{"compound": "the gas-phase reaction SnMe3(OEt) → SnMe3(OH) + C2H4", "method": "PBE0-D3(BJ)", "remark": "not checked against measurements", "reaction enthalpy ΔHr at T = 298 K [kJ mol⁻¹]": 67.4, "ΔrS(298 K, 1 bar) [J/(mol K)]": 162}
{"compound": "exchange reaction WCl5(g) + AlH3(g) → WHCl4(g) + AlH2Cl(g)", "method": "PW6B95-D3(BJ)//ωB97X-D3(BJ)", "remark": "not checked against measurements; strong spin-orbit coupling is left out", "enthalpy change of the reaction at 298 K [kJ mol⁻¹]": -74.9}
{"compound": "gas-phase abstraction from GeH4 by atomic hydrogen to form GeH3 and H2", "method": "PW6B95-D3(BJ)//ωB97X-D3(BJ)", "enthalpy change of the reaction at 298 K [kJ mol⁻¹]": -76.1}
{"compound": "gas-phase reaction WCl5 + cyclo[CH2SiH2CH2SiH2] → W(CH2SiH2CH2SiH2Cl)Cl4", "system": "second reactant: a molecular model of a carbosilane ring of two Si; surface modeled: a low-k organosilicate", "method": "ωB97M-V//ωB97X-D3(BJ)", "remark": "not checked against measurements; strong spin-orbit coupling is left out", "enthalpy change of the reaction at 298 K [kJ mol⁻¹]": -116.5, "Gibbs free energy of reaction at 100 °C and 1 bar [kJ mol⁻¹]": -57.6, "Gibbs free energy of reaction at 200 °C and 1 bar [kJ mol⁻¹]": -40.7, "Gibbs free energy of reaction at 300 °C and 1 bar [kJ mol⁻¹]": -23.8, "Gibbs free energy of reaction at 400 °C and 1 bar [kJ mol⁻¹]": -7.0}
{"compound": "gas-phase reaction POF3 → PF3 + O", "method": "r2SCAN+rVV10//PBE0-D3(BJ)", "remark": "not checked against measurements", "reaction enthalpy ΔrH at T = 298 K [kJ mol⁻¹]": 564.2}
{"compound": "the gas-phase abstraction MoCl5 + CH3 → MoCl4 + CH3Cl", "method": "r2SCAN-D4//ωB97X-D3(BJ)", "remark": "the same calculation in ωB97M-V missed its lab check on transition metals' reaction enthalpies", "enthalpy change of the reaction at 298 K [kJ mol⁻¹]": -133.0}
{"compound": "gas-phase reaction SiMe3Cl + HF → SiMe2FCl + CH4", "method": "CCSD(T)//PBE0-D3(BJ)", "reaction enthalpy ΔHr at T = 298 K [kJ mol⁻¹]": -145.4}
{"compound": "exchange reaction Al(C2H5)3(g) + Si2H6(g) → AlH(C2H5)2(g) + CH3CH2SiH2SiH3(g)", "method": "r2SCAN-D4//ωB97X-D3(BJ)", "remark": "not checked against measurements", "enthalpy change of the reaction at 298 K [kJ mol⁻¹]": -1.3}
{"compound": "gas-phase reaction Zn(iBu)2 → ZnH(iBu) + Me2C=CH2", "method": "PBE0-D3(BJ)", "remark": "not checked against measurements", "reaction enthalpy ΔHr at T = 298 K [kJ mol⁻¹]": 98.8, "ΔrS(298 K, 1 bar) [J/(mol K)]": 176}
{"compound": "the gas-phase reaction ZrCp2(OiPr)2 → ZrCp2(OH)(OiPr) + propene", "method": "r2SCAN-D4//PBE0-D3(BJ)", "remark": "not checked against measurements", "reaction enthalpy ΔHr at T = 298 K [kJ mol⁻¹]": 75.9}
{"compound": "the gas-phase reaction cyclo[CHCHCHCHCHCHCHCH] → cyclo[CCHCHCCHCHCHCH] + H2", "method": "ωB97M-V//PBE0-D3(BJ)", "remark": "not checked against measurements", "reaction enthalpy ΔrH at T = 298 K [kJ mol⁻¹]": 288.6}
{"compound": "the gas-phase oxidative addition Ru(tmm)(CO)2 + N2H4 → Ru(NH2)2(tmm)(CO)2", "system": "tmm: trimethylenemethane", "method": "PW6B95-D3(BJ)//ωB97X-D3(BJ)", "remark": "the same calculation in ωB97M-V missed its lab check on transition metals' reaction enthalpies; a species has a lower, rearranged form", "enthalpy change of the reaction at 298 K [kJ mol⁻¹]": 43.3}